[RPBE on r2SCAN+rVV10 geometries] w-Al0.67Sc0.33N(0001) capacitor (Mo(110) electrodes, shorted, V = 0), 8 cation planes thick, ordered alloy with zigzag chains of the rarer cation, bcc Mo strained to fit the film, abrupt single-domain model, with 1/3 H added for each outermost cation at its top interface, polarized away from the top interface (remark: not checked against measurements; includes any change in the interface's reconstruction): uncorrected E_add(H) relative to the stoichiometric interface and H2 at 0 K = 0.21 eV per H added
[PBEsol on r2SCAN geometries] Ta2C [P-3m1], Os migration by the vacancy mechanism, on Ta's site, paired with a vacancy of Ta (remark: not checked against measurements; activation energies built on it missed their lab check): Em in the (001) plane = 3.22 eV, Em (3D), upper bound = 3.80 eV, highest saddle-point energy for solute jumps, relative to the most stable solute–vacancy pair = 3.15 eV